First-principles data

amorphous HfO2 with 6.7 F atoms/nm², O atom (bonded to H and C; donating an H bond to F) of intact adsorbed HCOOH, coverage 0.84 per nm² / r2SCAN ΔSCF on r2SCAN+rVV10 geometries (remark: not checked against measurements; one small patch, and a learned potential made the glass; the surface is metastable, as it has a lower form; at best metastable, as a reacted form is lower; a bond of the surface opens; less sure, as electrons probably drifted into a level that the hole pulls down) / core-level O 1s binding-energy shift (relative to O bonded to H and C in gaseous HCOOH): -0.82 eV / final-state (screening) part of the O 1s shift (relative to O bonded to H and C in gaseous HCOOH): -1.68 eV
hydroxylated hexagonal La2O3(0001), with 10.0 OH per nm², surface O atom (bonded to 5 La; 3.2 Å below the adsorbate-free surface's top heavy atom) beside the adsorbed product of the step O-H* + O-Hf(C5H5)(NMe2)2* → (O)2Hf(C5H5)(NMe2)* + HNMe2 (earlier: HfCp(NMe2)3 binds at O-H and loses NMe2 as HNMe2), coverage 0.83 per nm² / r2SCAN ΔSCF on r2SCAN+rVV10 geometries (remark: its lab check passed, but had no case like this; one of several forms of this termination; the surface is metastable, as it has a lower form; the substrate's O line converged slowly; the product may have lower forms; a little less sure, as it converged slowly) / core-level O 1s binding-energy shift (relative to the substrate's own line): -0.36 eV / final-state (screening) part of the O 1s shift (relative to the substrate's own line): -0.15 eV
amorphous Al2O3 on amorphous InGaZn4O7, O atom (bonded to 3 Al at 1.77 to 1.79 Å; 1.7 Å from the defect's centre; 3.7 Å into the amorphous Al2O3 from the interface) at an O vacancy with added H (charge +3; 3.7 Å into the amorphous Al2O3 from the interface) in a stack / r2SCAN ΔSCF on HSE06 geometries (remark: atoms' shifts narrowly missed their lab check; one small model of the interface; includes a wider rearrangement of the stack; atoms move off their sites; the passivant doesn't stay bonded at the defect; a lower structure may be missing) / core-level O 1s binding-energy shift (relative to the mean line inside the amorphous Al2O3 without the defect): 1.59 eV
SiO2 on (11-20)-oriented SiC (4H polytype), O atom (bonded to 3 Si at 1.73 to 1.96 Å; 0.4 Å from the defect's centre; 1.1 Å into the 4H-SiC from the interface) at a C vacancy (charge 0; 0.8 Å into the 4H-SiC from the interface) in a stack / HSE06 ΔSCF (remark: atoms' shifts narrowly missed their lab check; one small model of the interface; atoms move off their sites; includes this model's interface dipole) / core-level O 1s binding-energy shift (relative to the mean line inside the amorphous SiO2 without the defect): 0.24 eV
amorphous Al2O3 on amorphous InGa3Zn2O8, O atom (bonded to 1 H at 1.00 Å and 2 Al at 1.78 to 1.86 Å; bonded to the added H; 1.9 Å into the amorphous Al2O3 from the interface) at an O vacancy with added 2 H (charge +4; 0.4 Å into the amorphous Al2O3 from the interface) in a stack / PBEsol ΔSCF on HSE06 geometries (remark: atoms' shifts narrowly missed their lab check; one small model of the interface; includes a wider rearrangement of the stack; an unsure alignment; the passivant doesn't stay bonded at the defect) / core-level O 1s binding-energy shift (relative to the mean line inside the amorphous Al2O3 without the defect): 2.13 eV / initial-state part of the O 1s shift (relative to the mean line inside the amorphous Al2O3 without the defect): 1.83 eV / final-state (screening) part of the O 1s shift (relative to the mean line inside the amorphous Al2O3 without the defect): 0.30 eV
a-HfO2-coated a-InGaZn4O7, O atom (bonded to 1 Ga at 1.89 Å, 2 Zn at 2.00 to 2.02 Å and 1 Hf at 2.32 Å; 2.8 Å from the defect's centre; 0.6 Å into the amorphous InGaZn4O7 from the interface) at an O vacancy with 2 N in place of 2 O beside it (charge 0; 1.1 Å into the amorphous InGaZn4O7 from the interface) in a stack / r2SCAN ΔSCF on HSE06 geometries (remark: atoms' shifts narrowly missed their lab check; one small model of the interface; includes a wider rearrangement of the stack) / core-level O 1s binding-energy shift (relative to the same atom without the defect): -0.85 eV
non-crystalline In–Ga–Zn oxide with [In]:[Ga]:[Zn] = 2:1:3, O atom (neighbours Zn at 1.98 Å (which has 4 O), Ga at 2.00 Å (5 O), Zn at 2.05 Å (4 O), In at 2.28 Å (6 O)), defect-free, quenched sample 6 / HSE06 ΔSCF on r2SCAN geometries (remark: not checked against measurements; a learned potential made the glass) / core-level O 1s binding-energy shift (relative to its element's mean in the defect-free film): 0.39 eV
F-covered anatase TiO2(101) surface with 5.2 nm⁻² terminal and 5.2 nm⁻² bridging F, O atom (bonded to H and C; donating an H bond to F) of intact adsorbed HCOOH, coverage 0.86 per nm² / r2SCAN ΔSCF on r2SCAN+rVV10 geometries (remark: not checked against measurements) / core-level O 1s binding-energy shift (relative to O bonded to H and C in gaseous HCOOH): 0.16 eV / initial-state part of the O 1s shift (relative to O bonded to H and C in gaseous HCOOH): 1.85 eV / final-state (screening) part of the O 1s shift (relative to O bonded to H and C in gaseous HCOOH): -1.69 eV
HfO2/SiO2 on (001) Si0.75Ge0.25 coherently strained to silicon, O atom (bonded to 2 Si at 1.62 to 1.64 Å with an angle of 132°; 4.2 Å from the defect's centre; 0.9 Å into the amorphous SiO2 from the Si0.75Ge0.25/SiO2 interface at the channel's upper face) at a Si vacancy with added 2 H (charge 0; 2.5 Å into the Si0.75Ge0.25 from the Si0.75Ge0.25/SiO2 interface at the channel's upper face) in a stack / r2SCAN ΔSCF on HSE06 geometries (remark: atoms' shifts narrowly missed their lab check; one small model of the interface; the alloy is an ordered stand-in) / core-level O 1s binding-energy shift (relative to the same atom without the defect): -0.01 eV
a-Hf0.5Zr0.5O2-coated a-SiO2, O atom (bonded to 1 Si at 1.64 Å, 1 Hf at 2.21 Å and 1 Zr at 2.21 Å; 4.5 Å from the defect's centre; 0.9 Å into the amorphous Hf0.5Zr0.5O2 from the interface) at an O vacancy (charge 0; 3.1 Å into the amorphous SiO2 from the interface) in a stack / r2SCAN ΔSCF on HSE06 geometries (remark: atoms' shifts narrowly missed their lab check; one small model of the interface) / core-level O 1s binding-energy shift (relative to the same atom without the defect): -0.02 eV
Ga-Zn-O in the amorphous phase (Ga:Zn at. ratio 5:1), O atom (neighbours Ga at 1.83 Å (which has 4 O), Ga at 1.90 Å (4 O), Zn at 1.95 Å (4 O)), defect-free, quenched sample 7 / HSE06 ΔSCF on r2SCAN geometries (remark: not checked against measurements; a learned potential made the glass) / core-level O 1s binding-energy shift (relative to its element's mean in the defect-free film): -0.19 eV
amorphous In-Ga-Zn oxide (In:Ga:Zn = 4:1:1), O atom (of a hydroxyl; neighbours In at 2.25 Å (which has 6 O), In at 2.36 Å (6 O), In at 2.37 Å (4 O); H at 0.999 Å; 1.0 Å from the defect) at interstitial H (charge -1; as a hydroxyl; nearest metals In at 2.6 Å, In at 2.6 Å, In at 2.7 Å, Ga at 3.1 Å and In at 3.1 Å) / HSE06 ΔSCF on r2SCAN geometries (remark: a learned potential made the glass; metals trap two of the electrons, and in HSE06 such forms are almost never as stable as charge +1; includes a lasting rearrangement of the glass; without the cell's charged background, about 0.2 eV higher per unit of positive charge) / core-level O 1s binding-energy shift (relative to its element's mean in the defect-free film): 1.41 eV
SiO2/Si(001) under 1.5% biaxial compressive strain, O atom (bonded to 1 H at 1.05 Å and 2 Si at 1.72 Å; bonded to the added H; 4.2 Å into the amorphous SiO2 from the interface) at interstitial H (charge +1; 4.8 Å into the amorphous SiO2 from the interface) in a stack / HSE06 ΔSCF (remark: atoms' shifts narrowly missed their lab check; one small model of the interface) / core-level O 1s binding-energy shift (relative to the same atom without the defect): 3.12 eV
bare cubic TaN(100), distorted, O atom (bonded to C; one of 2 alike) of intact adsorbed dicobalt hexacarbonyl tert-butylacetylene, coverage 0.65 per nm² / r2SCAN ΔSCF on r2SCAN+rVV10 geometries (remark: not checked against measurements; the thin slab distorts; the surface is metastable, as it has a lower form; a lower magnetic state wasn't used; partly dissociated, with a bond stretched by over 18%; the slab is probably too thin, so it may be 0.4 eV off; a charge-transfer final state, so the main line may lie higher) / core-level O 1s binding-energy shift (relative to O bonded to C in gaseous CCTBA, after adding the adsorbate-free surface's work function): -3.50 eV / final-state (screening) part of the O 1s shift (relative to O bonded to C in gaseous CCTBA, after adding the adsorbate-free surface's work function): -1.95 eV
Ge(100)-(2×1):H with H–Ge–Ge–H dimers, O atom (in HO3; bonded to 2 O) of reacted O3 (turned into HO3 (with H from the slab, on Ge)), coverage 0.78 per nm² / PBEsol ΔSCF on r2SCAN+rVV10 geometries (remark: not checked against measurements; other products may be lower; less sure, as electrons probably drifted into a level that the hole pulls down) / core-level O 1s binding-energy shift (relative to O bonded to 2 O in gaseous O3): -8.53 eV
In-Ga-O in the amorphous phase (In:Ga at. ratio 1:2), O atom (of a hydroxyl; neighbours Ga at 1.94 Å (which has 4 O), Ga at 2.04 Å (6 O), In at 2.46 Å (3 O); H at 0.982 Å; 0.98 Å from the defect) at interstitial H (charge -1; as a hydroxyl; nearest metals Ga at 2.5 Å, Ga at 2.6 Å, In at 2.9 Å, In at 3.1 Å and Ga at 3.3 Å) / LAK ΔSCF on r2SCAN geometries (remark: a learned potential made the glass; it may ionize in a larger cell; metals trap two of the electrons, and in HSE06 such forms are almost never as stable as charge +1; without the cell's charged background, about 0.2 eV higher per unit of positive charge) / core-level O 1s binding-energy shift (relative to its element's mean in the defect-free film): 1.61 eV
a-HfO2-coated a-In3GaZn2O8, O atom (bonded to 1 H at 1.05 Å, 1 Ga at 1.87 Å and 1 In at 2.14 Å; bonded to the added H; 5.9 Å into the amorphous In3GaZn2O8 from the interface) at interstitial H (charge +1; 6.2 Å into the amorphous In3GaZn2O8 from the interface) in a stack / r2SCAN ΔSCF on HSE06 geometries (remark: atoms' shifts narrowly missed their lab check; one small model of the interface) / core-level O 1s binding-energy shift (relative to the same atom without the defect): 1.27 eV
SiO2 on the (001) surface of relaxed Si0.25Ge0.75, O atom (bonded to 2 Si at 1.62 to 1.67 Å with an angle of 119°; 3.1 Å from the defect's centre; 0.4 Å into the amorphous SiO2 from the interface) at a Ge dangling bond (backed by two Si and one Ge) (charge 0; spin moment 1 μB; 1.4 Å into the Si0.25Ge0.75 from the interface) in a stack / r2SCAN ΔSCF on HSE06 geometries (remark: atoms' shifts narrowly missed their lab check; one small model of the interface; the alloy is an ordered stand-in; the mean of any spin-split line) / core-level O 1s binding-energy shift (relative to the mean line inside the amorphous SiO2 without the defect): -1.39 eV
orthorhombic HfO2(100) on amorphous SiO2, O atom (bonded to 1 H at 0.96 Å, 1 Si at 1.67 Å and 1 Hf at 2.30 Å; bonded to the added H; 0.9 Å into the amorphous SiO2 from the interface) at interstitial H (charge +1; 1.4 Å into the amorphous SiO2 from the interface) in a stack / PBEsol ΔSCF on HSE06 geometries (remark: atoms' shifts narrowly missed their lab check; one small model of the interface) / core-level O 1s binding-energy shift (relative to the same atom without the defect): 3.26 eV / initial-state part of the O 1s shift (relative to the same atom without the defect): 2.52 eV / final-state (screening) part of the O 1s shift (relative to the same atom without the defect): 0.74 eV
ordered Hf0.5Zr0.5O2 [Pc], La incorporated on the Hf sublattice complexed with an interstitial H atom, polar orthorhombic phase, Hf and Zr in alternate (001) planes, charge 0, atom: O with 2 Zr at 2.13 to 2.23 Å, 1 Hf at 2.17 Å and 1 La at 2.45 Å, 2.4 Å from the defect / HSE06 ΔSCF on r2SCAN geometries (remark: such values missed their lab check) / core-level O 1s binding-energy shift (relative to the same site in the perfect crystal): -0.33 eV / core-level O 1s binding-energy shift (relative to the mean over O's sites in the perfect crystal): -0.09 eV
non-crystalline In–Ga–Zn oxide with [In]:[Ga]:[Zn] = 1:1:2, O atom (neighbours Ga at 1.94 Å (which has 4 O), Zn at 2.00 Å (4 O), Zn at 2.02 Å (3 O), Zn at 2.04 Å (4 O); 2.5 Å from the defect) at an O vacancy (charge 0; the missing O was bonded to 2 In and 2 Zn; nearest metals Zn at 1.6 Å, In at 1.9 Å, In at 2.4 Å, Zn at 2.6 Å and Ga at 3.3 Å) / HSE06 ΔSCF on r2SCAN geometries (remark: not checked against measurements; a learned potential made the glass) / core-level O 1s binding-energy shift (relative to its element's mean in the defect-free film): 0.75 eV
Ga2O3 (amorphous), O atom (of a hydroxyl; neighbours Ga at 1.98 Å (which has 5 O), Ga at 2.01 Å (5 O); H at 0.970 Å; 0.97 Å from the defect) at interstitial H (charge -1; as a hydroxyl; nearest metals Ga at 2.4 Å, Ga at 2.5 Å, Ga at 2.8 Å, Ga at 3.0 Å and Ga at 3.0 Å) / HSE06 ΔSCF on r2SCAN geometries (remark: a learned potential made the glass; metals trap two of the electrons; includes a lasting rearrangement of the glass; without the cell's charged background, about 0.2 eV higher per unit of positive charge) / core-level O 1s binding-energy shift (relative to its element's mean in the defect-free film): 0.46 eV
a-Al2O3-coated a-In3GaZn2O8, O atom (bonded to 1 Zn at 1.95 Å and 3 In at 2.17 to 2.24 Å; 2.7 Å from the defect's centre; 5.6 Å into the amorphous In3GaZn2O8 from the interface) at an O vacancy with added N (charge -1; 6.8 Å into the amorphous In3GaZn2O8 from the interface) in a stack / HSE06 ΔSCF (remark: atoms' shifts narrowly missed their lab check; one small model of the interface; includes a wider rearrangement of the stack) / core-level O 1s binding-energy shift (relative to the mean line inside the amorphous In3GaZn2O8 without the defect): -0.71 eV
4H-silicon carbide, O incorporated on the C sublattice complexed with Ti incorporated on the Si sublattice, 4H polytype, charge +2, on the C site with 4 Si at 1.88 to 1.90 Å and the Si site with 4 C at 1.88 to 1.89 Å, atom: O with 3 Si at 1.95 to 1.97 Å and 1 Ti at 2.05 Å, part of the defect / r2SCAN ΔSCF (remark: such values missed their lab check) / core-level O 1s binding-energy shift (relative to O on C's site at charge +2): 0.01 eV / initial-state part of the O 1s shift (relative to O on C's site at charge +2): -0.19 eV / final-state (screening) part of the O 1s shift (relative to O on C's site at charge +2): 0.20 eV
α-cristobalite SiO2(101) with 4.9 single silanols per nm², O atom (in C2H5Cl2HfO2; bonded to H, C and Hf) of the adsorbed product of the step O-HfCl3* + glycol → O-HfCl2(OCH2CH2OH)* + HCl (earlier: HfCl4 binds at O-H and loses Cl as HCl), coverage 0.61 per nm² / r2SCAN ΔSCF on r2SCAN+rVV10 geometries (remark: not checked against measurements; the product may have lower forms) / core-level O 1s binding-energy shift (relative to O bonded to H and C in gaseous glycol, a mean over 2 such atoms): 1.36 eV / initial-state part of the O 1s shift (relative to O bonded to H and C in gaseous glycol, a mean over 2 such atoms): 2.45 eV / final-state (screening) part of the O 1s shift (relative to O bonded to H and C in gaseous glycol, a mean over 2 such atoms): -1.09 eV
amorphous HfO2 on monolayer MoS2, O atom (bonded to 5 Hf at 2.13 to 2.79 Å; 2.3 Å from the defect's centre; 6.1 Å into the amorphous HfO2 from the other interface) at an O vacancy (charge +2; 6.1 Å into the amorphous HfO2 from the interface) in a stack / r2SCAN ΔSCF on HSE06+D3(BJ) geometries (remark: atoms' shifts narrowly missed their lab check; one small model of the interface; includes a wider rearrangement of the stack) / core-level O 1s binding-energy shift (relative to the same atom without the defect): 0.45 eV
sandwich of non-crystalline Al2O3 between molybdenum (110) slabs enriched in oxygen by 6.2 atoms per nm², O atom (bonded to 3 Al at 1.76 to 1.94 Å; 2.7 Å from the defect's centre; 3.6 Å into the amorphous Al2O3 from the electrode's outer plane) at interstitial Cl (2.2 Å into the amorphous Al2O3 from the electrode's outer plane) in a stack / r2SCAN ΔSCF (remark: atoms' shifts narrowly missed their lab check; one small model of the interface; the stack has a lower, rebuilt form; includes a wider rearrangement of the stack; the shift's zero is unsure by a few tenths of an eV) / core-level O 1s binding-energy shift (relative to the mean line 3 to 5.5 Å from the metal in the amorphous Al2O3 without the defect): -0.57 eV
In-Ga-O in the amorphous phase (In:Ga at. ratio 3:1), O atom (neighbours In at 2.12 Å (which has 5 O), In at 2.12 Å (6 O), In at 2.18 Å (5 O); 2.54 Å from the defect) at an O vacancy holding one H (charge +1; as H on metal; the missing O was bonded to 3 In and 1 Ga; nearest metals Ga at 2.0 Å, In at 2.1 Å, In at 2.2 Å, In at 2.4 Å and In at 3.6 Å) / r2SCAN ΔSCF (remark: not checked against measurements; a learned potential made the glass; without the cell's charged background, about 0.2 eV higher per unit of positive charge) / core-level O 1s binding-energy shift (relative to its element's mean in the defect-free film): -0.20 eV
amorphous Ga-Zn oxide (Ga:Zn = 1:1), O atom (neighbours Ga at 1.91 Å (which has 4 O), Zn at 1.92 Å (4 O), Zn at 1.98 Å (4 O), Zn at 2.17 Å (4 O); 3.84 Å from the defect) at an O vacancy (charge 0; the missing O was bonded to 2 Ga and 1 Zn; nearest metals Ga at 1.5 Å, Ga at 1.7 Å, Ga at 3.5 Å, Ga at 3.6 Å and Zn at 3.6 Å) / r2SCAN ΔSCF (remark: not checked against measurements; a learned potential made the glass; includes a lasting rearrangement of the glass) / core-level O 1s binding-energy shift (relative to its element's mean in the defect-free film): -0.22 eV
amorphous layers of HfO2 and SiO2 between TiN(001) contacts with 1.7 × 10¹⁴ cm⁻² of additional oxygen, O atom (bonded to 2 Si at 1.59 to 1.66 Å with an angle of 166°; 2.2 Å from the defect's centre; 4.0 Å into the amorphous SiO2 from the electrode's outer plane) at an O vacancy (2.0 Å into the amorphous SiO2 from the electrode's outer plane) in a stack / PBEsol ΔSCF on r2SCAN geometries (remark: atoms' shifts narrowly missed their lab check; one small model of the interface; the stack has a lower, rebuilt form) / core-level O 1s binding-energy shift (relative to the same atom without the defect): -0.88 eV / initial-state part of the O 1s shift (relative to the same atom without the defect): -0.50 eV / final-state (screening) part of the O 1s shift (relative to the same atom without the defect): -0.38 eV
HfO2/SiO2 on (001) Si0.5Ge0.5 coherently strained to silicon, O atom (bonded to 2 Si at 1.64 to 1.65 Å with an angle of 167°; 2.6 Å into the amorphous SiO2 from the Si0.5Ge0.5/SiO2 interface at the channel's lower face) in a stack / HSE06 ΔSCF (remark: atoms' shifts narrowly missed their lab check; one small model of the interface; the alloy is an ordered stand-in) / core-level O 1s binding-energy shift (relative to the mean line inside the amorphous SiO2 on the channel's upper face): 0.15 eV
amorphous Ga-Zn oxide (Ga:Zn = 1:2), O atom (of those within 4 Å) whose 1s level changes most at an O vacancy holding one H (charge -1; with two electrons trapped on metals) / r2SCAN ΔSCF (remark: not checked against measurements; a learned potential made the glass; without the cell's charged background, about 0.2 eV higher per unit of positive charge; some sites may ionize in a larger cell; some sites include a lasting rearrangement of the glass; most sites are probably less stable than at charge +1) / core-level O 1s binding-energy shift (relative to its element's mean in the defect-free film, mean over 23 sites): -0.34 eV / core-level O 1s binding-energy shift (relative to its element's mean in the defect-free film, lowest of 23 sites): -0.90 eV / core-level O 1s binding-energy shift (relative to its element's mean in the defect-free film, highest of 23 sites): 0.20 eV / core-level O 1s binding-energy shift (relative to its element's mean in the defect-free film, mean over the 7 sites where it's bonded to 1 Ga and 2 Zn): -0.42 eV / core-level O 1s binding-energy shift (relative to its element's mean in the defect-free film, mean over the 6 sites where it's bonded to 1 Ga and 3 Zn): -0.20 eV / core-level O 1s binding-energy shift (relative to its element's mean in the defect-free film, mean over the 6 sites where it's bonded to 4 Zn): -0.38 eV